Calculated properties

YScSe<sub>3</sub> (Pnma) / r²SCAN+rVV10 / formation enthalpy -2.04 eV/atom
Mg2NCl (P3m1) / r²SCAN / formation enthalpy -1.37 eV/atom
KSc2InTe4 (P2/m) / HSEsol / formation enthalpy -1.22 eV/atom
Hf(TeO<sub>3</sub>)F<sub>2</sub> (P-1) / r²SCAN+D4 / formation enthalpy -2.76 eV/atom
Ba<sub>2</sub>GaTaO<sub>6</sub> (Fm-3m) / GGA-PBE / formation enthalpy -2.71 eV/atom
SrYb<sub>2</sub>(PO<sub>4</sub>)<sub>2</sub> (R-3m) / r²SCAN+rVV10 / formation enthalpy -3.13 eV/atom
Ba<sub>4</sub>Mn<sub>2</sub>Ti<sub>3</sub>As<sub>2</sub>O<sub>9</sub> (I4mm) / r²SCAN+rVV10 / formation enthalpy -2.80 eV/atom
Cs<sub>3</sub>Cu<sub>8</sub>Se<sub>6</sub> (C2/m) / r²SCAN+rVV10 / formation enthalpy -0.57 eV/atom